{"formula": "Zn substituting for Si at the Σ11 (113)[1-10] symmetric tilt grain boundary in fluorite CoSi2", "case": "2.13 solute atoms per nm²", "xc": "r²SCAN", "shortest Zn-Co distance [Å]": 2.47, "shortest Zn-Si distance [Å]": 2.51, "expansion normal to the boundary, relative to the clean one [Å]": 0.03}